ScCrS3 (C2) by r2SCAN -> formation energy per atom -1.55 eV/atom
BaGa2Tl2 (I4/mmm) by r2SCAN -> formation energy per atom -0.38 eV/atom
ZnSnS2 (P3m1) by r2SCAN+rVV10 -> formation energy per atom -0.63 eV/atom
P3Si2 (Imm2) by r2SCAN -> formation energy per atom 0.00 eV/atom
rhodium(III) fluoride (R-3c) by r2SCAN -> formation energy per atom -1.81 eV/atom [experiment: formation enthalpy -143.6 kcal/mol (298 K)]
mercuric molybdate (C2/c) by HSE06 -> formation energy per atom -1.41 eV/atom
Ac3As3PbTh (Pm-3m) by r2SCAN -> formation energy per atom -1.34 eV/atom
Ga4S3Se (P3m1) by r2SCAN+rVV10 -> formation energy per atom -0.73 eV/atom
Ag2BiTe4Tl3 (C2/m) by r2SCAN+rVV10 -> formation energy per atom -0.26 eV/atom
CoH2Mg (P4/mmm) by r2SCAN -> formation energy per atom -0.13 eV/atom
Cl2H4Y3 (P-3m1) by PBE -> formation energy per atom -1.22 eV/atom
Li3PO2S2 (Pca21) by r2SCAN -> formation energy per atom -1.82 eV/atom